With HSE06 hybrid DFT, we obtain for LaTiBiO6 (P312) a density of 6.393 g/cm³, a mean distance to the nearest neighbour of 2.035 Å, a lattice constant a of 5.334 Å, a lattice constant c of 5.184 Å and a mean distance from the Ti site to its 6 nearest neighbours of 1.967 Å.